{"compound": "a Ga dangling bond (backed by two As and one O) near the interface of Al2O3 on Ga-terminated GaAs(001)", "system": "0.8 Å into the GaAs from interface 1, the upper cation-terminated (001) face of GaAs against Al2O3, total charge 0, reaction: among the atoms of Ga-H + H′2, a step that breaks Al-H and H-H and forms Ga-H and H-H", "method": "r²SCAN", "remark": "one path at one site in one model; a more direct path may be much lower; a doubtful saddle; no saddle lies above both ends; not checked against measurements", "energy of the transition state relative to the neutral passivated site alone and H2 in the gas [eV]": 1.67}
{"compound": "2Ga+1Al-backed N dangling-bond trap near Si3N4 on polar-face Al0.25Ga0.75N", "system": "0.8 Å into the Al0.25Ga0.75N from interface 2, the N face, (000-1), of Al0.25Ga0.75N against Si3N4, total charge 0, reaction: N-H + H′2 → N-H′ + HH′", "method": "r²SCAN", "remark": "one path at one site in one model; more than one step, with one saddle converged; not checked against measurements", "energy of the transition state relative to the neutral passivated site alone and H2 in the gas [eV]": 1.92}